Os<sub>2</sub>Al<sub>3</sub> in I4/mmm, No. 139, O at a vacancy of Os near Os on Al's site, replacing one 2a Al atom / r2SCAN (remark: not checked against measurements; it's magnetic in only some functionals) / formation energy relative to that of interstitial O next to a vacancy of Al, vacancy on the 2a Al site -2.64 eV